Calculated properties

formula  space group  functional  result
Mg-Ag compound MgAg₅  #155  r²SCAN  orbital-resolved DOS at EF for Ag 4d (eV⁻¹ per Ag atom) 0.035
Zr-Ti-Al compound ZrTi₂Al₂  #127  r²SCAN  orbital-resolved DOS at EF for Zr 4d (eV⁻¹ per Zr atom) 0.87; orbital-resolved DOS at EF for Ti 3d (eV⁻¹ per Ti atom) 0.93; orbital-resolved DOS at EF for Al 3p (eV⁻¹ per Al atom) 0.17
Sr-Pd-Sn compound SrPd₆Sn₄  #187  r²SCAN  orbital-resolved DOS at EF for Sr 4d (eV⁻¹ per Sr atom) 0.44; orbital-resolved DOS at EF for Pd 4d (eV⁻¹ per Pd atom) 0.22; orbital-resolved DOS at EF for Sn 5s (eV⁻¹ per Sn atom) 0.047; orbital-resolved DOS at EF for Sn 5p (eV⁻¹ per Sn atom) 0.39
LaInAs  P4/nmm  r2SCAN+rVV10  orbital-resolved DOS at EF for La 5d (eV⁻¹ per La atom) 0.37; orbital-resolved DOS at EF for La 4f (eV⁻¹ per La atom) 0.072; orbital-resolved DOS at EF for In 5s (eV⁻¹ per In atom) 0.057; orbital-resolved DOS at EF for In 5p (eV⁻¹ per In atom) 0.30; orbital-resolved DOS at EF for As 4s (eV⁻¹ per As atom) 0.007; orbital-resolved DOS at EF for As 4p (eV⁻¹ per As atom) 0.066
Ba-Zn-In-Sn compound BaZnInSn₂  #119  r²SCAN  orbital-resolved DOS at EF for Ba 5d (eV⁻¹ per Ba atom) 0.22; orbital-resolved DOS at EF for Zn 3d (eV⁻¹ per Zn atom) 0.004; orbital-resolved DOS at EF for In 5s (eV⁻¹ per In atom) 0.090; orbital-resolved DOS at EF for In 5p (eV⁻¹ per In atom) 0.22; orbital-resolved DOS at EF for Sn 5s (eV⁻¹ per Sn atom) 0.047; orbital-resolved DOS at EF for Sn 5p (eV⁻¹ per Sn atom) 0.18
TiNb3  P4/mmm  r²SCAN  orbital-resolved DOS at EF for Ti 3d (eV⁻¹ per Ti atom) 1.38; orbital-resolved DOS at EF for Nb 4d (eV⁻¹ per Nb atom) 1.02
HfZrTiNiPd₃As₄  #6  r²SCAN  orbital-resolved DOS at EF for As 4p (eV⁻¹ per As atom) 0.064
Zr-Al compound ZrAl  #123  r²SCAN  orbital-resolved DOS at EF for Zr 4d (eV⁻¹ per Zr atom) 1.01; orbital-resolved DOS at EF for Al 3p (eV⁻¹ per Al atom) 0.24